crystal	space group	case	method	result
TaW₂VP₄	C2, no. 5	-	SevenNet-0 (machine-learned potential)	lowest zone-center optical phonon frequency (negative if imaginary) 62.30 cm^-1
NaCaAt₃	P6₃/mmc, no. 194	-	r²SCAN	lowest zone-center optical phonon frequency (negative if imaginary) -78.12 cm^-1; average high-frequency dielectric constant 3.572; n∞ (orientational average) 1.890; Δn (ne − no) -0.010
HgCd4STe4	R3m	-	Stillinger-Weber (force field)	lowest zone-center optical phonon frequency (negative if imaginary) 28.99 cm^-1
InAl4N5	Imm2	-2% biaxial strain in the (001) plane	r²SCAN	lowest zone-center optical phonon frequency (negative if imaginary) 118.0 cm^-1; average κL at 300 K 91.64 W m⁻¹ K⁻¹; directionally averaged lattice thermal conductivity at 300 K without isotope scattering 92.01 W m⁻¹ K⁻¹